When a 2D sheet of InGa5Te6 in #8 (number of layers: 2) is calculated with PBE+D3(BJ), the energy of cleavage is 0.32 J/m^2. We ran HSE06 hybrid DFT on the (110) facet of zinc-blende cadmium monoxide (film thickness 7.2 Å) and found that its calculated band gap is 1.75 eV. Measurements on bulk CdO (Fm-3m) find an optical gap of 2.5 eV. We ran HSE06@PBE on the (0001) facet of hexagonal diamond elemental silicon (H-passivated thin film, t = 12.7 Å) and found that its VBM depth below vacuum is 4.87 eV. When In3Al2BN6 in P31m is calculated with PW91, the hole effective mass (harmonic mean over directions) is 0.354 m₀. When ZrTiS2 in #99 is calculated with DFT (PBEsol), the a-axis length is 3.474 Å, the unit-cell parameter c is 5.352 Å, the calculated density is 5.224 g/cm^3, the mean nearest-neighbour (NN) spacing is 2.528 Å and the shortest interatomic distance d_min is 2.525 Å. We ran PBE+D3(BJ) on MoPI in P63mc and found that its DOS near EF (about ±0.4 eV) is 0.279 states/eV per atom, its Voigt–Reuss–Hill shear modulus is 58.44 GPa, its VRH Young's modulus is 138.2 GPa, its second-order elastic constant C11 is 174.8 GPa, its second-order elastic constant C12 is 37.32 GPa and its second-order elastic constant C13 is 20.16 GPa. When Sc incorporated on the Nb sublattice in NbSiC2 in #186 (1 of 8 replaced) is calculated with PET-OMat-S (machine-learned potential), the substitutional energy is -0.65 eV. When the (010) surface of CaF2 in Pnma (7.1 Å film) is calculated with DFT (PBEsol), the VBM depth below vacuum is 7.88 eV. As measured, CaF2 (Fm-3m) has an ionisation energy of 11.96 eV (printed as work function, counted from valence band top). When the (010) facet of TiVO4 in #65 (film thickness 9.9 Å) is calculated with SevenNet-l3i5 (machine-learned potential), the surface energy σ is 0.54 J/m^2. We ran DFT (PBEsol) on PdNiSi2 in Pmn21 and found that its DOS near EF (about ±0.2 eV) is 0.290 states/eV per atom, its Voigt–Reuss–Hill shear modulus is 70.37 GPa, its VRH Young's modulus is 186.3 GPa, its Poisson's ratio νH in the Hill approximation is 0.324, its longitudinal sound speed in the polycrystalline material is 6.237 km s⁻¹ and its polycrystalline shear wave velocity is 3.185 km s⁻¹. We ran HSEsol on the (010) facet of InGa3AlAs5 in #44 (film thickness 8.1 Å) and found that its VBM depth below vacuum is 5.40 eV. When the (11-20) facet of wurtzite beryllium selenide (film thickness 3.7 Å) is calculated with DFT (PBE), the mean nearest-neighbour (NN) spacing is 2.147 Å, the film thickness (nucleus to nucleus) is 2.019 Å and the shortest interatomic distance d_min is 2.147 Å. When a 2D sheet of Hf3S5Se in #8 (1-layer) is calculated with PBE+D3(BJ), the energy of cleavage is 0.39 J/m^2. We ran EAM (force field) on the (110) facet of Co2PdNi2 in #107 (film thickness 7.1 Å) and found that its surface energy σ is 1.82 J/m^2. When the (110) surface of chalcopyrite NaPN2 in I-42d (8.8 Å film) is calculated with HSE06+D3(BJ)-ATM, the calculated band gap is 4.35 eV. We ran SCAN on Bi incorporated on the Te sublattice (next to 3 Ta) in TaWSe2Te2 in #156 (1 of 8 replaced) (remark: doubtful: the average over energy may be far from the value at the Fermi level itself, and can even change the other way) and found that its DOS near EF (about ±0.4 eV) is 0.328 states/eV per atom. We ran vdW-DF-C09 on the (0001) facet of hcp iridium (film thickness 6.7 Å) and found that its E_vac − EF is 5.41 eV. In the lab, Ir (fcc, Fm-3m) shows a work function of 5.27 eV. We ran PW91 on NiFe in #166 and found that its calculated band gap is 0.00 eV. When the (11-20) facet of K4ZnP2 in #166 (film thickness 5.7 Å) is calculated with DFT (PBE), the VBM depth below vacuum is 2.10 eV. When the (010) facet of Ni3Al2Sb2 in #8 (film thickness 3.9 Å) is calculated with r2SCAN meta-GGA, the calculated band gap is 0.00 eV. When a neutral Au-on-Cu antisite (next to 8 Au and 4 Cu) in Cu3Au5 in I4/mmm (32-atom cell, Au-rich) is calculated with SevenNet-l3i5 (machine-learned potential), the formation enthalpy is -0.16 eV. When the (110) facet of RhCoAl2 in #123 (film thickness 4.2 Å) is calculated with DFT (PBEsol), the DOS near EF (about ±0.2 eV) is 1.018 states/eV per atom, the DOS spin polarization near EF is -42.76 % and the highest spin moment of any atom is 0.760 Bohr magnetons. When a neutral interstitial O atom in Hf2S3Te in #156 (supercell of 24 atoms) is calculated with DFT-LDA (remark: doubtful: the average over energy may be far from the value at the Fermi level itself, and can even change the other way), the DOS near EF (about ±0.4 eV) is 0.184 states/eV per atom. We ran MACE-MPA-0 (machine-learned potential) on the neutral Hf vacancy in HfZrN2 in #123 (32-atom supercell at +1% equibiaxial strain parallel to (001), pure elements as reservoirs) and found that its formation enthalpy is 2.33 eV. When the neutral Li vacancy (4-fold site) in alpha-LiH2N in #82 (supercell of 32 atoms) is calculated with DFT (PBEsol), the cell spin magnetic moment is 1 Bohr magnetons and the highest spin moment of any atom is 0.057 Bohr magnetons. When the (11-20) surface of Ti4InC2Sb in P-6m2 (6.4 Å film) is calculated with DFT-LDA, the calculated band gap is 0.00 eV. We ran PW91 on the (11-20) surface of Ga2NAs in P3m1 (5.4 Å film) and found that its CBM depth below vacuum is 4.40 eV. We ran HSE06 hybrid DFT on rhombohedral bismuth iron oxide and found that its calculated maximum gap around the Fermi energy is 3.498 eV, its calculated energy of the lowest unoccupied state relative to the highest occupied state is 3.498 eV and its highest spin moment of any atom is 4.111 Bohr magnetons. In the lab, it shows an ordered moment of 3.8 μB (for Fe, approximate). We ran HSE06@PBE on the (100) facet of beta-NaFeO2-type zinc germanium dinitride (film thickness 5.5 Å) and found that its calculated minimum vertical band gap is 2.687 eV. Experimentally, bulk ZnGeN2 (Pna21) has a band gap of 3.2 eV. When the (010) facet of Al2PAs in #8 (film thickness 6.0 Å) is calculated with HSE06+D4, the calculated band gap is 1.01 eV. When the (111) facet of molybdenum (film thickness 4.5 Å) is calculated with DFT (PBEsol) (remark: doubtful), the E_vac − EF is 3.97 eV. In the lab, it shows a work function of 4.67 eV (bcc, (111) face, field emission). We ran PET-OMat-S+D3(BJ) (machine-learned potential) on Te incorporated on the Br sublattice (next to 3 Pb) in Pb2SnBr2I4 in #156 (1 of 8 replaced) and found that its substitutional energy is 2.28 eV.